Task: estimate the HSE06 hybrid DFT result for a trigonal RbMgCrBr₆(112̄0) slab (#149) (13.3 Å film).
Answer: IP 7.5 eV

Q: What does HSE06 hybrid DFT give for the (110) surface of Sr2Nb2O7 (C2/m) (11.2 Å film)?
A: The IP is 7.2 eV.